Q: What does ωB97M-V/SMD//B3LYP-D4 give for the aqueous cleavage of the Ge-O bond of Ge(GeH3)2(OH)-OGeH3 (a cluster model of germanium's native oxide) by F⁻ (3 further explicit waters, etchant at 1 mol/L, associative path) (remark: this method missed its lab check)?
A: The electronic energy ΔE of the prereaction complex referenced to the free reactants is -47.8 kJ/mol, the electronic energy of the first transition state (Ge-F bond formation) relative to the separated reactants is -28.7 kJ/mol, the electronic energy of the intermediate adduct with respect to the isolated reactants is -38.0 kJ/mol, the relative electronic energy of transition state 2 (Ge-O scission and H transfer, separated reactants as zero) is 10.1 kJ/mol and the electronic energy of the product complex relative to the isolated reactants is -10.3 kJ/mol.

Task: estimate the ωB97M-V/SMD//B3LYP-D4 result for GeH2(OH)-GeH3 as a germanium cluster model, Ge-Ge bond oxidized by H2O2(aq) with HF(aq) (3 further explicit waters, etchant at 1 mol/L, its parts already together, multistep oxidation) (remark: this method missed its lab check).
Answer: electronic energy ΔE of the prereaction complex referenced to the free reactants -32.4 kJ/mol, electronic energy of the intermediate adduct with respect to the isolated reactants -22.8 kJ/mol and electronic energy of the product complex relative to the isolated reactants -419.6 kJ/mol

Q: What does ωB97M-V/SMD//B3LYP-D4 give for Ge–O bond cleavage in Ge(OH)3-OGe(OH)3 (a cluster model of GeO2) by OH⁻ in aqueous solution (no further explicit waters, etchant at 1 mol/L, associative path) (remark: this method missed its lab check; with so few waters the separated reactants lie too high, so the etchant seems too reactive)?
A: The electronic energy ΔE of the prereaction complex referenced to the free reactants is -107.8 kJ/mol, the electronic energy of the first saddle point (Ge–O bond making with H transfer) relative to the separated-reactant asymptote is -89.6 kJ/mol, the electronic energy of the intermediate adduct with respect to the isolated reactants is -131.5 kJ/mol, the relative electronic energy of TS2 (Ge-O scission, separated reactants as zero) is -94.9 kJ/mol and the electronic energy of the product complex relative to the isolated reactants is -101.9 kJ/mol.

Q: What does ωB97M-V/SMD//B3LYP-D4 give for the wet-etch step in which aqueous NH2O⁻ breaks the SiF-Si bond at a Si(111)-like corner of the H-capped Si10 cage (3 further explicit waters, etchant at 1 mol/L, associative path) (remark: this method missed its lab check)?
A: The electronic energy ΔE of the prereaction complex referenced to the free reactants is -30.6 kJ/mol, the electronic energy of the first transition state (Si-O bond formation) relative to the separated reactants is -28.0 kJ/mol, the first-intermediate (adduct) electronic energy relative to the free reactants is -92.4 kJ/mol, the electronic energy of the second transition state relative to the separated reactants (Si-O forms and Si-Si breaks) is -39.2 kJ/mol, the ΔE_elec of INT2 (bond broken, new group on the center) vs. separated reactants is -55.9 kJ/mol and the E_elec(TS3, H transfer) − ΣE_elec(isolated reactants) is -44.1 kJ/mol.